Within DFT-LDA, Cr$_{2}$V (I4/mmm) is found to have an atomic volume of 11.3 Å³/atom. Ba$_{2}$LaO$_{6}$Ta (R$\bar{3}$) was studied in MS1, where its atomic volume equals 16.2 Å³/atom. Within DFT (PBEsol), FeLaMnPb$_{2}$ (I$\bar{4}$m2) (remark: not the ground state) is found to have an atomic volume of 23.0 Å³/atom. Mo6Ge2P (P-62m) was studied in r2SCAN meta-GGA, where its atomic volume equals 14.8 Å³/atom. Within PET-OMat-S (machine-learned potential), Al$_{5}$MoNbTi (P4/mmm) is found to have an atomic volume of 16.1 Å³/atom. Within HSE06 hybrid DFT, C$_{2}$GeSi$_{9}$ (Pmm2) (+1.6% strain applied along the [100] axis) is found to have an atomic volume of 16.6 Å³/atom. AlCdGaSSe$_{3}$ (P1) (biaxially strained by +2% in the (001) plane) was studied in r2SCAN meta-GGA, where its atomic volume equals 25.7 Å³/atom. AsPtRh (F$\bar{4}$3m) was studied in r2SCAN meta-GGA, where its atomic volume equals 16.1 Å³/atom. AgC$_{2}$Na (P4/mmm) was studied in PET-MAD-S 1.6 (machine-learned potential), where its atomic volume equals 18.2 Å³/atom. Within r2SCAN meta-GGA, BHf$_{2}$Ru$_{6}$ (Fm$\bar{3}$m) is found to have an atomic volume of 14.2 Å³/atom. Within DFT-LDA, NbReTa$_{2}$ (Fm$\bar{3}$m) is found to have an atomic volume of 16.4 Å³/atom. Within DFT (PBEsol), Cu$_{2}$Ni (P$\bar{6}$2m) is found to have an atomic volume of 11.1 Å³/atom.